compound, space group, system, functional, result
MgPd2Ag6, C2/m, "(100) surface, 11.5 Å film", r2SCAN meta-GGA, work function 4.1 eV
cubic TiS2, -, "Ca substitutional on Ti (Ca_{Ti}), 1 in 16", r2SCAN meta-GGA, substitution energy 1.7 eV